First-principles data

LAK on r2SCAN geometries gives a Zn atom (bonded to 4 O at 1.92 to 2.01 Å) in glassy InGaZnO₄ (quenched, defect-free, sample ID 3) (remark: such values missed their lab check; a learned potential made the glass) a zinc-67 quadrupolar coupling C_Q of 29.8 MHz.